DFT results

compound  symmetry  system  theory  remark  defect formation energy [eV]
MoSeTe  P-3m1, trigonal  neutral Se-site vacancy (V_Se) (site 2 of 2), 36-atom cell, from the pure elements  PET-OMat-S (machine-learned potential)  doubtful: it includes the strain energy of another functional's geometry  3.0